monoclinic NbMoS4 (Cm) by LDA (remark: doubtful: it includes the strain energy of another functional's geometry) => ΔEf -1.14 eV/atom